First-principles data

1. a-InGaZnO4, O atom (bonded to 1 In, 1 Ga and 1 Zn at 1.92 to 2.10 Å), quenched sample no. 8, free of defects: r²SCAN with semicore states (remark: such values missed their lab check; a learned potential made the glass) ¹⁷O C_Q 3.99 MHz